When those unreacted O-H bonds that were held in place (4 per cell) around the step O-MoCl4* + BEt3 → O-MoEtCl3* + BEt2Cl (earlier: MoCl5 binds at O-H and loses Cl as HCl) on α-cristobalite SiO2(101) with a single-silanol density of 4.9 nm⁻² (slab model with a cell area of 1.6 nm²) is calculated with finite-field PBEsol (remark: not checked against measurements; the product may have lower forms; each bond is taken as a local mode), the summed infrared intensity of their stretches (after the step, field normal to the surface) is 31 km/mol.
We ran finite-field PBEsol on those unreacted O-H bonds that were held in place (3 per cell) around the step O-H* + Hf(NMe2)4 → O-Hf(NMe2)3* + HNMe2 on AlN(10-10), with one OH on each top Al and one H on each top N (0.9 nm² cell) (remark: not checked against measurements; each bond is taken as a local mode) and found that its summed infrared intensity of their stretches (before the step, field normal to the surface) is 31 km/mol.
We ran finite-field PBEsol on those unreacted C-H bonds that were held in place (11 per cell) around the step C-H* + MoO2Cl2 → C-MoO2Cl* + HCl on diamond C(111):H surface (one H per top-layer C) (slab model with a cell area of 0.9 nm²) (remark: not checked against measurements; the product may have lower forms; each bond is taken as a local mode) and found that its summed infrared intensity of their stretches (after the step, field normal to the surface) is 74 km/mol.
We ran finite-field PBEsol on those unreacted Si-H bonds that were held in place (9 per cell) around the step H* + H* → H2(g) (at two bonded surface atoms (Ge-H and Ge-H)) on H-covered Si(110) surface (slab model with a cell area of 1.3 nm²) (remark: not checked against measurements; each bond is taken as a local mode) and found that its summed infrared intensity of their stretches (before the step, field normal to the surface) is 68 km/mol.
When those unreacted Si-H bonds that were held in place (3 per cell) around the step Si-H* + MoO2Cl2 → Si-MoO2Cl* + HCl on hydrogen-terminated Si0.5Ge0.5(100) (2×1 reconstruction, one hydrogen atom at each end of every dimer) (slab model with a cell area of 1.2 nm²) is calculated with finite-field PBEsol (remark: not checked against measurements; one random arrangement of the alloy; each bond is taken as a local mode), the summed infrared intensity of their stretches (before the step, field normal to the surface) is 40 km/mol.